diamond (111) with mixed Cl/F/H termination (1/3 ML each) under +1.5% strain by DFT-HSE06 → IE 6.77 eV, E<sub>ea</sub> 1.56 eV
silicon (111) surface strained by −1.9% with hydrogen on two-thirds of its sites and iodine on the rest by DFT-HSE06 → IE 5.21 eV, E<sub>ea</sub> 4.29 eV